| formula | symmetry | system | functional | result |
|---|---|---|---|---|
| HfO2 | Pca21 | N on O's site, on the O site with 3 Hf neighbours at a mean 2.10 Å, net spin 0 μB at charge +1 and 1 μB at charge 0 | DD-r2SCAN | mass-weighted displacement ΔQ between the charge states (+1/0) 6.13 amu^½ Å; largest displacement of an atom between the charge states (+1/0) 0.83 Å |
| cadmium telluride CdTe | - | molybdenum-on-cadmium substitution, M_tot = 3 μ_B at q = +1, M_tot = 4 μ_B at q = 0 | HISS | mass-weighted displacement ΔQ between the charge states (+1/0) 5.78 amu^½ Å; largest displacement of an atom between the charge states (+1/0) 0.23 Å |
| 4H-SiC | - | interstitial carbon paired with a magnesium-on-silicon substitution, Si_k site, net magnetic moment 0 μB when the charge is 0 and 1 μB when it is -1 | DFT-HSE06 | mass-weighted displacement ΔQ between the charge states (0/-1) 2.44 amu^½ Å; largest displacement of an atom between the charge states (0/-1) 0.52 Å |
| gallium arsenide GaAs | - | interstitial tungsten, M_tot = 2 μ_B at q = +2, M_tot = 1 μ_B at q = +1 | DD-r2SCAN | mass-weighted displacement ΔQ between the charge states (+2/+1) 2.93 amu^½ Å; largest displacement of an atom between the charge states (+2/+1) 0.13 Å |